Simulation summary

LAK on r²SCAN geometries gives α-Ga2O3 (R-3c) with Ta on 6.25% of the Ga sites (2.6×10²¹ cm⁻³) (periodic array of neutral dopants, at the undoped r2SCAN lattice, no spin-orbit coupling) (remark: not checked against measurements; dopant states pin the Fermi level, so the carrier count is an estimate) a change in VBM energy due to doping, with the host atom cores as reference of -0.099 eV, a spectral weight retained by the valence band edge of 94 %, a tantalum character of the valence band edge of 0.2 %, an energy of the minority-spin valence band edge relative to the majority-spin edge of 0.013 eV, a doping-induced conduction band edge shift (aligned at the host cores) of 0.158 eV and a remaining spectral weight at the bottom of the conduction band of 96 %.
r2SCAN predicts that wurtzite CdSe (P63mc) with Al on 1.39% of the Cd sites (2.4×10²⁰ cm⁻³) (periodic array of neutral dopants, at the undoped r2SCAN+rVV10 lattice, no spin-orbit coupling) (remark: not checked against measurements) has a change in VBM energy due to doping, with the host atom cores as reference of -0.027 eV, a spectral weight retained by the valence band edge of 97 %, an aluminum character of the valence band edge of 0.0 %, a doping-induced conduction band edge shift (aligned at the host cores) of -0.034 eV, a remaining spectral weight at the bottom of the conduction band of 99 % and an Al character of the CBM of 0.7 %.
r2SCAN gives wurtzite-phase CdS (P6_3mc) with an Br concentration of 5.5×10²⁰ cm⁻³ (2.78% of the S sites) (periodic array of neutral dopants, at the undoped r2SCAN+rVV10 lattice, no spin-orbit coupling) (remark: not checked against measurements) a change in VBM energy due to doping, with the host atom cores as reference of -0.026 eV, a spectral weight retained by the valence band edge of 95 %, a bromine character of the valence band edge of 0.4 %, a doping-induced conduction band edge shift (aligned at the host cores) of -0.047 eV, a remaining spectral weight at the bottom of the conduction band of 100 % and a Br character of the CBM of 0.8 %.
LAK on r²SCAN geometries predicts that Zn2SnO4 (P4122) doped with 1.5×10^21 cm^-3 Mo on Sn sites (12.5% substitution) (periodic array of neutral dopants, at the undoped r2SCAN lattice, no spin-orbit coupling) (remark: not checked against measurements) has a change in VBM energy due to doping, with the host atom cores as reference of -0.012 eV, a spectral weight retained by the valence band edge of 97 %, a molybdenum character of the valence band edge of 0.3 %, an energy of the minority-spin valence band edge relative to the majority-spin edge of 0.016 eV, a doping-induced conduction band edge shift (aligned at the host cores) of 0.150 eV and a remaining spectral weight at the bottom of the conduction band of 94 %.